Calculated properties

At the r2SCAN+rVV10 shifted to the HSE06 gap level, Zn2P2Se6 [R-3] shows a theoretical energy difference ΔE (absorption onset minus band gap) of 0.51 eV, a direct absorption onset at α = 10 μm⁻¹ of 3.20 eV, a 589 nm absorption coefficient due to k-conserving transitions of 0.00 per μm and an ideal PCE at 0.5 μm absorber thickness (direct transitions only) of 7.2 %.
According to r2SCAN+rVV10 shifted to the HSE06 gap, PdRuCl6 [C2/m] has a theoretical energy difference ΔE (absorption onset minus band gap) of 0.14 eV, a direct absorption onset at α = 10 μm⁻¹ of 2.47 eV, a 589 nm absorption coefficient due to k-conserving transitions of 2.7 per μm and an ideal PCE at 0.5 μm absorber thickness (direct transitions only) of 20.2 %.
At the r2SCAN+rVV10 shifted to the HSE06 gap level, TlGaOS [Pca2_1] shows a theoretical energy difference ΔE (absorption onset minus band gap) of 0.89 eV, a direct absorption onset at α = 10 μm⁻¹ of 3.07 eV, a 589 nm absorption coefficient due to k-conserving transitions of 0.00 per μm and an ideal PCE at 0.5 μm absorber thickness (direct transitions only) of 6.3 %.
According to r2SCAN shifted to the HSE06 gap, YbPdF6 [R-3] has a theoretical energy difference ΔE (absorption onset minus band gap) of 0.15 eV, a direct absorption onset at α = 10 μm⁻¹ of 2.64 eV, a 589 nm absorption coefficient due to k-conserving transitions of 0.00 per μm and an ideal PCE at 0.5 μm absorber thickness (direct transitions only) of 10.2 %.
At the r2SCAN+U shifted to the HSE06 gap level, Fe4O5 [Cmcm] shows a theoretical energy difference ΔE (absorption onset minus band gap) of 0.00 eV, a direct absorption onset at α = 10 μm⁻¹ of 1.73 eV, a 589 nm absorption coefficient due to k-conserving transitions of 8.4 per μm and an ideal PCE at 0.5 μm absorber thickness (direct transitions only) of 32.3 %.
At the r2SCAN+U shifted to the HSE06 gap level, Li8Fe4O11 [P1] shows a theoretical energy difference ΔE (absorption onset minus band gap) of 0.03 eV, a direct absorption onset at α = 10 μm⁻¹ of 3.26 eV, a 589 nm absorption coefficient due to k-conserving transitions of 0.00 per μm and an ideal PCE at 0.5 μm absorber thickness (direct transitions only) of 17.6 %.
According to r2SCAN+rVV10 shifted to the HSE06 gap, Sr2CaUP4 [P2/m] has a theoretical energy difference ΔE (absorption onset minus band gap) of 0.61 eV, a direct absorption onset at α = 10 μm⁻¹ of 1.73 eV, a 589 nm absorption coefficient due to k-conserving transitions of 20 per μm and an ideal PCE at 0.5 μm absorber thickness (direct transitions only) of 8.3 %.
According to r2SCAN shifted to the HSE06 gap, CaHfN2 [R-3m] has a theoretical energy difference ΔE (absorption onset minus band gap) of 0.88 eV, a direct absorption onset at α = 10 μm⁻¹ of 2.45 eV, a 589 nm absorption coefficient due to k-conserving transitions of 0.00 per μm and an ideal PCE at 0.5 μm absorber thickness (direct transitions only) of 8.7 %.